Simulation summary

Formula, Symmetry, System, Functional, Remark, ΔE_sub [eV]
tetragonal Ba2Zn4In3Sn, P-4m2, "substitutional Au on the Zn site (Au_Zn) (site 2 of 3), substituted fraction x = 1/16", vdW-DF3-opt1, doubtful: it includes the strain energy of another functional's geometry, -0.55
Ca2Ni3GaSi4, C222, "Ag substituting for Ni (4-fold site), 1 in 9", r²SCAN, -, 0.64
PdAgF4, C2/c, "O substituting for F (2-fold site), 1 in 16", GGA-PBEsol, -, 1.08
tetragonal MgY3Ag4, P4/mmm, "substitutional Cu on the Ag site (Cu_Ag), substituted fraction x = 1/16", r2SCAN+SOC, doubtful: it includes the strain energy of another functional's geometry, 0.29
awaruite (Ni3Fe), -, "substitutional Al on the Fe site (Al_Fe), substituted fraction x = 1/8", r2SCAN+rVV10, -, -1.10
hexagonal Ba4Nb2O9, P6_3/m, "substitutional Ta on the Nb site (Ta_Nb), substituted fraction x = 1/4", N12, -, -0.51
tetragonal YC2, I4/mmm, "Mo substituting for Y, 1 in 16", HSE06, -, 3.92
orthorhombic Ba2Ga3Sn, Pmm2, "substitutional Sb on the Sn site (Sb_Sn), substituted fraction x = 1/4", r2SCAN+SOC, doubtful: it includes the strain energy of another functional's geometry, -0.38
langasite-type Ca3Al3Si2NbO14, -, "substitutional Pb on the Al site (Pb_Al), substituted fraction x = 1/6", HSE06, -, 7.46
triclinic Ga8Te2Se5S, P1, "substitutional Bi on the Te site (Bi_Te) (site 2 of 2), substituted fraction x = 1/4", r2SCAN+D3(BJ), -, 1.33
cubic ZrRuNiIn, F-43m, "substitutional Hf on the Zr site (Hf_Zr), substituted fraction x = 1/8", optB88-vdW, doubtful: it includes the strain energy of another functional's geometry, -0.06
Y3InO, P63/mmc, "Se substituting for O, 1 in 6", GGA-PBEsol, -, 4.36
A15 V3Au, -, "substitutional Zn on the Au site (Zn_Au), substituted fraction x = 1/8", MACE-MPA-0 (machine-learned potential), -, 0.08
cubic dimagnesium germanide, -, "substitutional Bi on the Mg site (Bi_Mg), substituted fraction x = 1/32", MS1, doubtful: it includes the strain energy of another functional's geometry, 1.64
cubic Ti2Ni, Fd-3m, "substitutional La on the Ti site (La_Ti) (14-fold site), substituted fraction x = 1/16", HSE06, doubtful: it includes the strain energy of another functional's geometry, 2.89
hexagonal Y2AuCuSi2, P-6m2, "substitutional Zn on the Cu site (Zn_Cu), substituted fraction x = 1/4", r2SCAN+rVV10, -, 0.06